HSE06 run on ZnAg2SiO4 [I-4, no. 82], (1 0 0) face, film 9.9 angstroms in thickness finished: theoretical band-gap energy = 2.30 eV
HSE06 run on Be2HgZnS4 [Cm], (010) surface, 3.7 Å film finished: γ_surf = 0.18 J/m²